rock-salt TiC, Re-on-Ti substitution (ReTi), site fraction 1/16; DFT (LDA) (remark: doubtful: it includes the strain energy of another functional's geometry); substitutional energy: 1.84 eV
Zr₂Cu₂P₃ (P1̄, triclinic), As-on-P substitution (AsP) (next to 4 Cu and 3 Zr), site fraction 1/12; MACE-MPA-0 (machine-learned potential); substitutional energy: 0.63 eV
Mo2SnS6 (P3m1), Fe substituting for Mo (site 1 of 2), 1 in 8; r2SCAN+rVV10; substitutional energy: 3.10 eV
ordered Mg₀.₂₅Hg₀.₇₅Se₀.₂₅Te₀.₇₅ (R3m, rhombohedral), As-on-Te substitution (AsTe) (next to 1 Hg and 3 Mg), site fraction 1/12; DFT-PBEsol; substitutional energy: 1.31 eV